orthorhombic CsRbLi4BiSb [#25]; sX-LDA (remark: doubtful: it includes the strain energy of another functional's geometry); ΔH_mix relative to CsRbLi4Sb2 (Pmm2) and CsRbLi4Bi2 (Pmm2): 0.243 meV per atom